Zr$_{2}$TiC$_{3}$ (P-3m1, trigonal) by DFT-r2SCAN => energy of formation -0.94 eV/atom
chalcopyrite zinc silicon diphosphide (I-42d, tetragonal) by DFT-HSE06 => computed least direct gap 1.98 eV; vs measured: smallest direct gap = 2.96 eV (chalcopyrite, 298 K, at Gamma)
RbBa$_{2}$Ta$_{3}$O$_{10}$ (P4/mmm, tetragonal) by r2SCAN+rVV10 => energy of formation -3.21 eV/atom
Ni5B2 (C2/c), interstitial Al by DFT-r2SCAN => voltage for one added Al atom -0.43 V, volume that one added Al atom takes up 14.8 Å³, change of the cell's net moment with one Al atom added 0.00 μB
Hf$_{2}$GaSb$_{3}$ (P-4m2, tetragonal), (001)-oriented surface by DFT-r2SCAN => adsorption energy of F by r2SCAN -0.742 eV
Zr$_{3}$Tc$_{2}$Tl (P-3m1, trigonal), (10-13)-oriented surface by DFT-r2SCAN => surface energy 1.77 J/m2
pyrochlore Y2Ge2O7 (Fd-3m) by G0W0 from r2SCAN => computed band gap by G0W0 5.83 eV
Mn$_{3}$Ni$_{12}$Sb (Im-3m, cubic) by DFT-r2SCAN => net moment 1.10 μB/atom
Y3Mg2Pd3 (Cmcm) by DFT-r2SCAN => shear modulus 19 GPa, Young's modulus 53 GPa
Sr$_{2}$ZnGe$_{2}$O$_{7}$ melilite by r2SCAN+rVV10 => density 4.73 g/cm³, energy above competing phases -17 meV/atom, cohesive energy 5.24 eV/atom
pyrochlore erbium stannate by DFT-HSE06 (remark: without spin-orbit coupling) => complexity factor of the electrons in HSE06 1, electron mass in HSE06, in the lightest direction 0.35 mₑ, electron mass in HSE06, in the heaviest direction 0.35 mₑ, least vertical distance from the electrons' band to the next, near its edge, in HSE06 1.88 eV, assured complexity factor of the electrons in HSE06 1, assured density-of-states mass of the electrons in HSE06 0.34 mₑ
zirconium tritelluride (P2$_{1}$/m, monoclinic) by r2SCAN+rVV10 => energy of formation -0.83 eV/atom
manganous nitrate (Pa-3, cubic) by r2SCAN+rVV10 => density 2.73 g/cm³, energy above competing phases 115 meV/atom, cohesive energy 4.08 eV/atom; vs measured: Mn(NO3)2 (phase not stated): density = 2.2 g/cm³
PbSnTe2 (R-3m), (10-14) surface by DFT-r2SCAN => ionization energy 4.48 eV
MnAl$_{3}$ (I4/mmm, tetragonal), (112)-oriented surface by DFT-r2SCAN => surface energy 0.91 J/m2
Rb3Y(BO3)2 (Pnnm) by an optimally tuned hybrid with spin-orbit coupling => computed band gap 6.33 eV
ilmenite-type TlSbO$_{3}$ by DD-r2SCANH with spin-orbit coupling => excess of the least direct gap over the band gap by DD-r2SCANH 0.20 eV
Ta2Be17 (R-3m), (01-11) surface by DFT-r2SCAN => surface energy 2.74 J/m2
Nb3SeS3 (P63/m) by r2SCAN+rVV10 => elongation of the equilibrium shape 1.31, flatness of the equilibrium shape 1, share of the equilibrium shape on its main form of face 53 %, mean surface energy of the equilibrium shape 0.95 J/m², formation energy of a 5 nm particle -1.051 eV per atom, sphericity of the equilibrium shape 0.94
CaHf$_{15}$Si$_{16}$ (Cm, monoclinic) by DFT-PBEsol => shear modulus 94 GPa, Young's modulus 233 GPa
Hg$_{7}$AuIn$_{32}$Se$_{24}$ (P1, triclinic), (-121)-oriented surface by r2SCAN+rVV10 => surface energy 0.40 J/m2
Sc$_{6}$Cu$_{2}$O (P2$_{1}$/c, monoclinic), (101)-oriented surface by DFT-r2SCAN => work function 3.61 eV
ZrTiIr (Pnma, orthorhombic), (012)-oriented surface by DFT-r2SCAN => work function 3.69 eV
Sc3Rh2Ga9 (Immm), (130) surface by DFT-r2SCAN => surface energy 1.32 J/m2